DFT results

Crystal	Space group	System	Theory	Remark	Work function [eV]
Rh8Co	I4/mmm	(001) surface, 7.5 Å film	DFT-PBEsol	not the ground state	5.19
Pd3CuZn	Cmcm	(001) surface, 6.1 Å film	DFT-r2SCAN	-	4.92
TiTaNb2C3	R3m	(11-20) surface, 7.8 Å film	DFT-PBEsol	-	3.67
NiAl2	Immm	(100) surface, 7.8 Å film	DFT-HSE06	doubtful: the k-mesh, or the interpolation on it, may be too coarse	4.62
AgPt4	R-3m	(10-11) facet, 7.2 Å thick layer	DFT-HSE06	-	5.50
Zn2YBaGe2	-	thin film exposing the (11-20) face, thickness: approx. 8 Å, indexing: ordered cell, substitution: Li for outermost Zn	DFT-HSE06	-	2.72
IrRu2Sc3	P-3m1	(10-10) facet, 7.8 Å thick layer	r2SCAN+SOC	-	3.71
YbFe4Ge2	P42/mnm	(100) surface, 3.5 Å film	DFT-HSE06	doubtful	4.40
CaAs2	P21/m	(010) facet, 9.4 Å thick layer	BLYP+D3(BJ)	-	3.61
AlNiRuNb	I-4m2	(100) facet, 6.0 Å thick layer	DFT-r2SCAN	-	4.30
YZrGe	P4/nmm	(100) surface, 16.5 Å film	r2SCAN+SOC	-	3.55
TiCu3	P63/mmc	(10-10) surface, 9.2 Å film	DFT-r2SCAN	-	4.06
Mn2BaPAs	I4mm	(100) facet, 7.6 Å thick layer	optB88-vdW	-	3.36
Al4Ni2ScCa	Amm2	(010) facet, 6.0 Å thick layer	DFT-PBEsol	-	3.86
Mo3Hf2Si4	P21/c	(010) facet, 10.0 Å thick layer	DFT-PBEsol	-	3.88
Hf2TiC2	C2/m	(001) surface, 11.7 Å film	r2SCAN+rVV10	-	2.90
TaCrAlC	P63mc	(10-10) surface, 5.1 Å film	DFT-HSE06	-	4.46
La3Pd2Au3	Cmcm	(110) surface, 7.7 Å film	DFT (LDA)	-	3.41
Zn6Pt3Sr2	P-62m	(10-10) facet, 20.0 Å thick layer	DFT-HSE06	-	3.24
BaAsF	Cmcm	(001) surface, 10.8 Å film	DFT-HSE06	doubtful: this k-mesh is coarse for a metal	2.85
SnIn5Au3	Imm2	(010) facet, 13.9 Å thick layer	DFT-r2SCAN	-	4.25
ordered ZrSe0.5Te1.5	P-3m1	two-dimensional crystal, thickness of 3 layers	rVV10	-	5.10
AlAu2	Pnma	(001) facet, 8.9 Å thick layer	DFT-PBEsol	doubtful	4.77
CoMn3Si	P213	(001) facet, 6.0 Å thick layer	DFT-PBEsol	doubtful: the cells may be in different spin or electronic states, so their differences needn't come from the stated change	4.26
ZnPd4Sc5	P4/mmm	(110) facet, 9.2 Å thick layer	DFT-r2SCAN	-	3.62
RhCu2Se4	P2/m	(001) facet, 5.7 Å thick layer	DFT-PBEsol	-	5.10
SnGa2In	P4/nmm	(101) facet, 12.3 Å thick layer	DFT-r2SCAN	-	4.15
BiRu2Sc	Fm-3m	(110) facet, 6.8 Å thick layer	HSE12s+SOC	-	3.91
In4Ag2Au3	P3m1	(11-20) facet, 6.7 Å thick layer	DFT-r2SCAN	-	4.31
FeCa2O3Br	P4/nmm	two-dimensional crystal, thickness of 2 layers	BEEF-vdW	not the ground state	5.32
AlPt6Mg5	Immm	(001) facet, 6.2 Å thick layer	DFT-HSE06	-	4.14
Sn2MnO2Cl2	-	Cl-site S (S_{Cl}) in a sheet, 1 out of 10	DFT-PBEsol	not the ground state; doubtful	4.44